First-principles data

gas-phase dissociative electron attachment e⁻ + Te(NMe2) → Te + NMe2⁻ by PBE0-D3(BJ)//ωB97X-D3(BJ) (remark: not checked against measurements) -> minimum energy thermochemically required for the reaction at 0 K 1.49 eV
reaction CFClI(g) + e⁻ → CFCl(g) + I⁻(g) by r2SCAN-D4//ωB97X-D3(BJ) (remark: not checked against measurements) -> minimum energy thermochemically required for the reaction at 0 K -1.47 eV
gas-phase electron-impact dissociative ionization MoO₂(NH₂) + e⁻ → NH₂⁺ + MoO₂ + 2e⁻ by r2SCAN-D4//ωB97X-D3(BJ) (remark: not checked against measurements) -> minimum energy thermochemically required for the reaction at 0 K 15.20 eV
gas-phase ion-pair formation e⁻ + dmamp → CH2NMe2⁻ + Me2CO⁺ + e⁻, parent molecule: 1-dimethylamino-2-methyl-2-propoxyl radical by B2GP-PLYP-D3(BJ)//ωB97X-D3(BJ) (remark: not checked against measurements) -> minimum energy thermochemically required for the reaction at 0 K 9.55 eV
the gas-phase dissociative ionization e⁻ + Ga(O2CH)2 → Ga(O2CH) + O2CH⁺ (rearranged) + 2 e⁻ by r2SCAN-D4//ωB97X-D3(BJ) (remark: not checked against measurements) -> minimum energy thermochemically required for the reaction at 0 K 10.13 eV
gas-phase dissociative electron attachment e⁻ + InMe2(hfac) → InMe(hfac)⁻ + CH3, hfac: hexafluoroacetylacetonato by r2SCAN-D4//ωB97X-D3(BJ) (remark: not checked against measurements) -> minimum energy thermochemically required for the reaction at 0 K 0.34 eV
the gas-phase dissociative ionization e⁻ + GeCl2(NHMe2) → GeCl(NHMe2)⁺ + Cl + 2 e⁻ by ωB97M-V//ωB97X-D3(BJ) (remark: not checked against measurements) -> minimum energy thermochemically required for the reaction at 0 K 10.21 eV
the gas-phase ion-pair formation e⁻ + SiH2Et2 → SiH2Et⁻ + C2H5⁺ + e⁻ by B2GP-PLYP-D3(BJ)//ωB97X-D3(BJ) (remark: not checked against measurements) -> minimum energy thermochemically required for the reaction at 0 K 10.57 eV
gas-phase dissociative electron attachment e⁻ + Si(iPr)Cl2 → SiCl2⁻ + iPr by PBE0-D3(BJ)//ωB97X-D3(BJ) (remark: not checked against measurements) -> minimum energy thermochemically required for the reaction at 0 K 0.54 eV
reaction AsF₂Br(g) + e⁻ → AsF₂(g) + Br⁻(g) by B2GP-PLYP-D3(BJ)//ωB97X-D3(BJ) (remark: not checked against measurements) -> minimum energy thermochemically required for the reaction at 0 K -0.42 eV
the gas-phase dissociative electron attachment e⁻ + TaF4(OSiMe3) → TaF3(OSiMe3)⁻ + F by ωB97M-V//ωB97X-D3(BJ) (remark: not checked against measurements) -> minimum energy thermochemically required for the reaction at 0 K 4.46 eV
DEA reaction of an isolated W(C₆H₆) molecule yielding W⁻ and neutral C₆H₆ by B2GP-PLYP-D3(BJ)//ωB97X-D3(BJ) (remark: not checked against measurements; a ground state's spin is unsure) -> minimum energy thermochemically required for the reaction at 0 K 1.48 eV
the gas-phase dissociative ionization e⁻ + IrMe2 → IrMe⁺ + CH3 + 2 e⁻ by B2GP-PLYP-D3(BJ)//ωB97X-D3(BJ) (remark: not checked against measurements) -> minimum energy thermochemically required for the reaction at 0 K 10.97 eV
gas-phase electron-impact dissociative ionization e + RhCl(PF₃)₂ → Rh(PF₃)₂⁺ + Cl + 2e by PBE0-D3(BJ)//ωB97X-D3(BJ) (remark: not checked against measurements) -> minimum energy thermochemically required for the reaction at 0 K 11.17 eV
gas-phase ion-pair formation e⁻ + AlMe(OH2) → Al(OH2)⁺ + CH3⁻ + e⁻ by PBE0-D3(BJ)//ωB97X-D3(BJ) (remark: not checked against measurements) -> minimum energy thermochemically required for the reaction at 0 K 8.14 eV
gas-phase dissociative electron attachment e⁻ + Ru(Me-amd)(CO)2 → Ru(CO)2 + Me-amd⁻, Me-amd: N,N'-dimethylacetamidinato by r2SCAN-D4//ωB97X-D3(BJ) (remark: not checked against measurements) -> minimum energy thermochemically required for the reaction at 0 K 2.35 eV
polar dissociation of an isolated Ti(SiH₃)Cl₃ molecule to TiCl₃⁻ and SiH₃⁺ by electron impact by CCSD(T)//ωB97X-D3(BJ) (remark: not checked against measurements; some of this molecule's thresholds have a large triples correction) -> minimum energy thermochemically required for the reaction at 0 K 7.96 eV
gas-phase dissociative electron attachment e⁻ + GaMeI2 → GaI2 + CH3⁻ by r2SCAN-D4//ωB97X-D3(BJ) (remark: not checked against measurements) -> minimum energy thermochemically required for the reaction at 0 K 2.85 eV
the gas-phase ion-pair formation e⁻ + SnH2(NCMe) → SnH2⁻ + MeCN⁺ + e⁻, NCMe: acetonitrile by ωB97M-V//ωB97X-D3(BJ) (remark: not checked against measurements) -> minimum energy thermochemically required for the reaction at 0 K 11.31 eV
gas-phase ion-pair formation e⁻ + LaHEt2 → LaHEt⁺ + C2H5⁻ + e⁻ by B2GP-PLYP-D3(BJ)//ωB97X-D3(BJ) (remark: not checked against measurements) -> minimum energy thermochemically required for the reaction at 0 K 8.08 eV
H-loss channel forming Co(CO)₃⁻ in DEA to gaseous CoH(CO)₃ by r2SCAN-D4//ωB97X-D3(BJ) (remark: not checked against measurements; the double hybrid and the other functionals disagree) -> minimum energy thermochemically required for the reaction at 0 K 0.26 eV
gas-phase dissociative electron attachment e⁻ + InMe2Et → InMeEt + CH3⁻ by CCSD(T)//ωB97X-D3(BJ) (remark: not checked against measurements) -> minimum energy thermochemically required for the reaction at 0 K 2.64 eV
gas-phase dissociative ionization e⁻ + AsCl2(NEt2) → AsCl(NEt2)⁺ + Cl + 2 e⁻ by ωB97M-V//ωB97X-D3(BJ) (remark: not checked against measurements) -> minimum energy thermochemically required for the reaction at 0 K 9.96 eV
appearance of F⁺ from gaseous SbF₅ under electron impact (co-products: SbF₄ + 2 e⁻) by PBE0-D3(BJ)//ωB97X-D3(BJ) (remark: not checked against measurements) -> minimum energy thermochemically required for the reaction at 0 K 21.43 eV